Simulation summary

orthorhombic GaAl4P3Se3 (Pmm2, orthorhombic) | optB88-vdW (remark: doubtful: it includes the strain energy of another functional's geometry) | mixing energy relative to Ga5P3Se3 and Al5P3Se3 in the Pmm2 structure: -8.917 meV per atom
tetragonal AlGa2PSb2 (I-4m2, tetragonal) | HSE06 | bulk modulus K: 71 GPa